DFT results

We ran optB88-vdW on VMnGa (space group No. 107) and found that its volume is 12.7 Å³/atom.

We ran GGA-PBEsol on Ta$_3$CN$_2$ (space group No. 8) and found that its phonon-limited resistivity at 300 K is 21.4 μΩ cm.

When TaVPd$_2$Al$_2$ (space group No. 115) is calculated with HSEsol+SOC (remark: doubtful), the mean electron mass is 0.25 m_e.

When HfTaNbCu (space group F-43m) is calculated with r²SCAN, the electron-phonon coupling constant λ is 0.493 and the electrons' mean free path at 300 K is 3.842 nm.

We ran r²SCAN on KSnH (space group No. 11) and found that its hole mass (harmonic mean over directions) is 0.486 m_e.

When Mo4SnPb3O16 (space group R3) is calculated with r²SCAN, the energy of formation is -1.94 eV/atom.

We ran r²SCAN on Cu$_2$MgGeSe$_4$ (space group No. 121) and found that its calculated band gap is 0.46 eV.

When CdHg$_6$Se$_5$Te$_2$ (space group No. 160) is calculated with r²SCAN, the energy of formation is -0.28 eV/atom.

When Zn2CdGe3As6 (space group C2) is calculated with vdW-DF-cx, the calculated band gap is 0.00 eV.

We ran GGA-PBEsol on Al3GaN2As2 (space group Amm2) (remark: without LO-TO splitting) and found that its top optical phonon is 574 cm-1.

When TiAu$_3$ (space group No. 69) is calculated with r²SCAN, the density of states within about 0.4 eV of the Fermi level is 0.682 states/eV per atom.

We ran GGA-PBEsol on CoNiCuAl$_2$ (space group No. 156) and found that its energy of formation is -0.27 eV/atom.